{"compound": "orthorhombic Al2MgTe4", "space_group": "Pmm2", "system": "(111) surface plane", "method": "r2SCAN+rVV10", "surface energy [J/m2]": 0.40}
{"compound": "monoclinic ordered Cs2.5Rb0.5InBiAs", "space_group": "C2/m", "system": "(51-2) surface plane", "method": "r2SCAN+rVV10", "remark": "perhaps lowered by a distortion", "surface energy [J/m2]": 0.27}
{"compound": "tetragonal Ge2NdZn2", "space_group": "I4/mmm", "system": "(103) surface plane", "method": "r2SCAN", "surface energy [J/m2]": 0.59}
{"compound": "Ta2Re4B3", "space_group": "Ima2", "system": "(011) surface", "method": "r2SCAN+rVV10", "surface energy [J/m2]": 3.74}